Simulation summary

Al$_3$Ag$_3$Ni (Cm) / DFT (PBEsol) / Ag-site bond length averaged over the 14 nearest neighbours 2.914 Å